{"formula": "gas-phase dissociative electron attachment e⁻ + Mo(iPrCp) → Mo⁻ + iPrCp", "xc": "ωB97M-V//ωB97X-D3(BJ)", "remark": "not checked against measurements", "0 K thermochemical limit for the reaction [eV]": 1.67}
{"formula": "gas-phase dissociative ionization e⁻ + ZrMeF → ZrMe + F⁺ + 2 e⁻", "xc": "B2GP-PLYP-D3(BJ)//ωB97X-D3(BJ)", "remark": "not checked against measurements; a ground state's spin is unsure; spin-contaminated", "0 K thermochemical limit for the reaction [eV]": 24.10}